Calculated properties

When rhombohedral HfNb2Cr8Al in R3m, No. 160 is calculated with r2SCAN meta-GGA, the real part ε1 of the complex permittivity for 633 nm light is 2.7 and the optical dielectric constant (imaginary part, 633 nm) is 42.

We ran r2SCAN meta-GGA on AcURu2 in R-3m and found that its V/N is 24 Å³ per atom.

When monoclinic Fr2Cd2Te3 in C2/m, No. 12 is calculated with r²SCAN+rVV10 shifted to the HSE06 gap, the static refractive index n(0) is 2.42, the electronic contribution to the dielectric constant is 5.86, the refractive index at a wavelength of 589 nm is 2.71, the long-wavelength birefringence is 0.118, the birefringence value (Δn) at λ = 589 nm is 0.340 and the direct-transition absorption onset at α = 1 × 10⁴ cm⁻¹ is 1.74 eV.

We ran r2SCAN meta-GGA on La4Re6O19 in I23 and found that its unscreened plasma frequency is 0.66 eV, its rms Fermi velocity ⟨v_F²⟩^(1/2) is 1.71 ×10⁵ m/s and its resistivity–mean free path product (ρλ) is 200 ×10⁻¹⁶ Ω m².

When Er3Co2Ge4 in C2/m is calculated with r2SCAN meta-GGA, the electronic density of states at the Fermi level N(EF) is 0.46 per eV per atom.

When CaFeIr in Imma is calculated with r2SCAN meta-GGA, the Fe 3d PDOS per atom integrated over occupied states is 6.6, the barycentre of the filled part of the Fe 3d band referenced to the Fermi energy is -3.06 eV, the Ir 5d PDOS per atom integrated over occupied states is 8.4 and the barycentre of the filled part of the Ir 5d band referenced to the Fermi energy is -2.62 eV.

We ran HSE06 hybrid DFT on triclinic PbAcAg2F8 in P-1, No. 2 and found that its maximum magnitude of the atomic-sphere moment μ(Ag) is 0.34 Bohr magnetons.

We ran r²SCAN+U on orthorhombic NaUO2(CO3) in Pmn21, No. 31 and found that its electron density-of-states effective mass is 22 m_0, its conduction band effective density of states Nc at room temperature is 2.5e+21 cm⁻³, its splitting between the lowest CB and the next like-spin CB is 0.00 eV, its density-of-states mass md* for holes is 24 m_0, its valence band effective density of states Nv at room temperature is 3e+21 cm⁻³ and its separation of the two highest valence bands in the VBM spin channel is 0.00 eV.

We ran r2SCAN meta-GGA on anilite Cu7S4 and found that its K0 is 90 GPa.

We ran r²SCAN+rVV10 on orthorhombic AgHBr in Fmmm, No. 69 and found that its zz component of the Ag electric-field-gradient tensor in its principal axis system is -1.97 ×10²¹ V/m², its asymmetry parameter of the electric field gradient at Ag is 0.01, its zz component of the H electric-field-gradient tensor in its principal axis system is 3.22 ×10²¹ V/m², its asymmetry parameter of the electric field gradient at H is 0.00, its H NQCC (absolute value) is 0.222 MHz and its highest zero-field quadrupole resonance frequency of the H nuclei is 0.167 MHz.

We ran r²SCAN+rVV10 on orthorhombic K2AuVSe4 in Fddd, No. 70 and found that its shortest V–Se distance is 2.31 Å, its shortest Au–Se distance is 2.57 Å and its shortest K–Se distance is 3.31 Å.

When monoclinic Pd2O2F3 in C2/c, No. 15 is calculated with HSE06 hybrid DFT, the maximum magnitude of the atomic-sphere moment μ(Pd) is 0.40 Bohr magnetons.

When tetragonal CsCdBrCl2 in P4/mmm, No. 123 is calculated with r²SCAN+rVV10 shifted to the HSE06 gap, the direct-transition absorption onset at α = 1 × 10⁴ cm⁻¹ is 3.29 eV, the calculated absorption onset relative to the band gap is 0.69 eV, the direct-transition absorption onset at α = 10 × 10⁴ cm⁻¹ is 5.44 eV, the direct absorption coefficient at 589 nm is 0.00 per μm and the ideal solar cell efficiency η (thickness L = 0.5 μm, direct absorption) is 1.7 %.

We ran r²SCAN+rVV10 on monoclinic Ba2PtBi2 in C2/m, No. 12 and found that its C46 is -1.2 GPa.

When orthorhombic MoRuRhIr in Pmmm, No. 47 is calculated with r2SCAN meta-GGA, the Fermi-level DOS projected onto Mo 4d orbitals (per eV per Mo atom) is 0.66, the Fermi-level DOS projected onto Ru 4d orbitals (per eV per Ru atom) is 0.61, the Fermi-level DOS projected onto Rh 4d orbitals (per eV per Rh atom) is 0.36 and the Fermi-level DOS projected onto Ir 5d orbitals (per eV per Ir atom) is 0.42.

We ran r²SCAN+U on triclinic ZnNi9O10 in P-1, No. 2 and found that its C24 is 10.9 GPa, its C25 is 9.5 GPa, its C26 is 10.6 GPa, its C34 is -4.2 GPa, its C35 is -17.5 GPa and its C36 is 2.3 GPa.

We ran r2SCAN meta-GGA on monoclinic NaSn2 in C2/m, No. 12 and found that its K/μ is 1.69, its compressional wave velocity is 3.29 km/s, its S-wave velocity VS is 1.89 km/s, its vm is 2.10 km/s, its ΘD is 203 K and its minimum phonon thermal conductivity is 0.41 W m-1 K-1.

We ran r²SCAN+rVV10 shifted to the HSE06 gap on monoclinic KBiP2S7 in P21/c, No. 14 and found that its direct-transition absorption onset at α = 1 × 10⁴ cm⁻¹ is 3.31 eV, its calculated absorption onset relative to the band gap is 0.07 eV, its direct-transition absorption onset at α = 10 × 10⁴ cm⁻¹ is 3.45 eV, its direct absorption coefficient at 589 nm is 0.00 per μm and its ideal solar cell efficiency η (thickness L = 0.5 μm, direct absorption) is 2.2 %.

We ran r²SCAN+U shifted to the HSE06 gap on tetragonal FeTa2O6 in P42/mnm, No. 136 and found that its ordinary-ray index of refraction at a wavelength of 589 nm is 2.30 and its refractive index nc at 589 nm is 2.39. Experimentally, FeTa2O6 (P42/mnm) has a refractive index of 2.27 (tapiolite, single crystal, at 589 nm, in the basal plane) and a refractive index of 2.42 (tapiolite, single crystal, at 671 nm, along c, natural mineral).

We ran r2SCAN meta-GGA on trigonal SrLa3Pd8 in P3m1, No. 156 and found that its Fermi-level DOS projected onto Sr 4d orbitals (per eV per Sr atom) is 0.43, its Fermi-level DOS projected onto La 5d orbitals (per eV per La atom) is 0.94, its Fermi-level DOS projected onto La 4f orbitals (per eV per La atom) is 0.072 and its Fermi-level DOS projected onto Pd 4d orbitals (per eV per Pd atom) is 0.28.

We ran r2SCAN meta-GGA on CaAu3AlSn in C2/c and found that its Al NQCC (absolute value) is 2.09 MHz, its highest zero-field quadrupole resonance frequency of the Al nuclei is 0.561 MHz, its zz component of the Sn electric-field-gradient tensor in its principal axis system is 21.9 ×10²¹ V/m² and its asymmetry parameter of the electric field gradient at Sn is 0.22.

We ran r2SCAN meta-GGA on Mg2CuAuAs2 in Pm and found that its V/N is 19 Å³ per atom.

When BaAlSi in P63/mmc is calculated with r2SCAN meta-GGA, the unscreened plasma energy of the conduction electrons is 3.34 eV, the smallest principal value of unscreened ħω_p is 2.24 eV, the lowest plasmon frequency is 11.21 eV, the absorptance averaged over the solar spectrum in the opaque limit is 61 %, the T_vis of a 10 nm film is 38 % and the spectral width of the indefinite-permittivity range is 0.20 eV.

When orthorhombic SrMgAg2Ga in Imm2, No. 44 is calculated with r2SCAN meta-GGA, the unscreened plasma energy of the conduction electrons is 5.47 eV, the smallest principal value of unscreened ħω_p is 4.85 eV, the lowest plasmon frequency is 9.05 eV, the plasmonic FOM (−Re ε/Im ε) at 633 nm is 1.2, the absorptance averaged over the solar spectrum in the opaque limit is 28 % and the T_vis of a 10 nm film is 38 %.